DFT results

Compound & Space group & Method & Result \\
\hline
CoIn & Pm-3m & HSE06 & net magnetic moment μ 0.87 μB per atom \\
LaLuO3 & P-6m2 & SOGGA & V/N 19.5 Å3/atom \\